- cubic Au (Fm-3m, no. 225), Hf_Au at the ISF on the (111) plane, bulk site taken as the zero of energy: PBEsol on rescaled r2SCAN geometries (VASP) (remark: not checked against measurements) E_site at d = 1.2 Å from the fault center (hexagonal layer) 0.022 eV, relative energy of the site with local cubic stacking at a distance of 3.6 Å from the middle of the fault -0.004 eV
- clean (0001) surface of cobalt, O atom (bonded to Mo, and to 3 Co of the surface) of intact adsorbed MoO2Cl2, adsorption density 1.19 nm⁻²: PBEsol ΔSCF on r2SCAN+rVV10 geometries (remark: its lab check passed, but had no case like this; partly dissociated, with a bond stretched by over 18%; at best metastable, as a reacted form is lower) O 1s core-level binding energy (CLBE, Fermi-level reference, aligned to one measured peak) 530.76 eV
- a-InGaZnO4 at a low density of 5.53 g/cm³, O atom (bonded to 2 In and 1 Zn; 3.84 Å from the defect) at an O vacancy holding two H (charge +2; as one H on metal and a hydroxyl; the missing O was bonded to 2 In, 1 Ga and 1 Zn; nearest metals Ga at 1.7 Å, Zn at 2.0 Å, In at 2.6 Å, In at 2.9 Å and Ga at 3.1 Å): r2SCAN (remark: such values missed their lab check; a learned potential made the glass) C_Q(¹⁷O) 3.62 MHz, quadrupolar asymmetry parameter η_Q 0.34
- amorphous SiO2 with 4.1 OH per nm², reaction OH* + Hthd → thd* + H2O (Hthd = 2,2,6,6-tetramethyl-3,5-heptanedione (enol)), 1.45 nm² cell: optB88-vdW//r2SCAN+rVV10 (remark: r2SCAN+rVV10 missed its lab check on barriers; one patch of a glass that a learned potential made; the slab has a lower form) transition-state energy relative to the adsorbed state 1.22 eV, transition-state energy referenced to the reactants at infinite separation -0.31 eV
- Al(CH3)Cl2* → Al(CH3)Cl* + Cl* on Mo(111): r2SCAN+rVV10//rev-vdW-DF2 (remark: this method puts whole depositions too far uphill) reaction energy with each species adsorbed separately -0.17 eV
- bare C54-TiSi2(001), W atom (bonded to 6 F, and to 2 Si and Ti of the surface) of intact adsorbed WF6, coverage 0.64 per nm²: r2SCAN ΔSCF on r2SCAN+rVV10 geometries (remark: not checked against measurements; the thin slab distorts; the surface is metastable, as it has a lower form; at best metastable, as a reacted form is lower; less sure for a transition metal in a compound) XPS chemical shift of W 4f7/2 vs. W bonded to 6 F in WF6(g) (adsorbate-free surface work function added) -8.84 eV, initial-state component of the W 4f7/2 XPS chemical shift with respect to W coordinated by 6 F in gaseous WF6, after addition of the adsorbate-free substrate's work function -4.81 eV, screening contribution ΔE_scr to the W 4f7/2 XPS shift from W with 6 F nearest neighbours in WF6 vapour, after adding the surface's pre-adsorption work function -4.03 eV
- gas-phase dissociative electron attachment e⁻ + MoO(acac) → Mo(acac) + O⁻, acac: acetylacetonato: ωB97M-V//ωB97X-D3(BJ) (remark: not checked against measurements; a ground state's spin is unsure) thermochemical reaction threshold ΔE(0 K) 5.66 eV
- Al(iPr)3 adsorbed on bare Cu(111), molecular adsorbate, areal density 0.67 nm⁻²: r2SCAN+rVV10 length of the shortest adsorbate-to-surface Al-Cu bond 2.56 Å, length of the shortest adsorbate-to-surface C-Cu bond 2.16 Å, largest Al-C bond length change, adsorbed minus free molecule 0.318 Å, largest C-H bond length change, adsorbed minus free molecule 0.021 Å, largest C-C bond length change, adsorbed minus free molecule -0.012 Å